We ran HSE06 on the La_Ti substitution in amorphous HfO2 and amorphous SiO2 stacked between TiN(001) electrodes with 1.7 more O atoms per nm² (interface 1 (with the amorphous HfO2), 0.6 Å from the electrode's outermost plane, site with 5 N + 1 O neighbours, 8.6×10¹³ per cm²) (remark: one site in one model; only its sign was checked against measurements) and found that its change in electron barrier height, ΔΦB,n (positive = higher EWF) is -0.09 eV.